Calculated properties

r²SCAN, of the electrons alone, at long wavelengths predicts that NiSiSe (#29) has a birefringence of 0.021 and a refractive index of 4.884.
r²SCAN, of the electrons alone, at long wavelengths gives K2TeSe4 (C2/m) a birefringence of 0.542 and a refractive index of 2.804.